DFT results

At the r2SCAN+rVV10 level, the NaPt4S8 (0001) surface (space group R-3m, no. 166) shows an IP of 3.2 eV.